First-principles data

| Crystal | Symmetry | Theory | Smallest principal value of the plasma frequency tensor [eV] | Highest Drude plasma frequency along any direction [eV] | rms Fermi velocity [10⁵ m/s] | Resistivity–mean free path product [10⁻¹⁶ Ω m²] | ρλ along the best axis [10⁻¹⁶ Ω m²] | (ρλ)_max (worst axis) [10⁻¹⁶ Ω m²] |
|---|---|---|---|---|---|---|---|---|
| Ga1 La3 | #63 | GGA-PBE | 2.18 | 2.71 | 2.13 | 19.2 | 15.7 | 22.7 |
| Ag3O | P-31m | r²SCAN | 1.59 | 2.04 | 3.52 | 63.1 | 52.1 | 70.5 |
| D022-TiGa3 | #139 | r²SCAN | 4.49 | 4.98 | 6.49 | 14.3 | 13.9 | 15.1 |
| Al3 Li4 Zn1 | #115 | r²SCAN | 5.45 | 5.56 | 10.28 | 17.3 | 16.8 | 18.5 |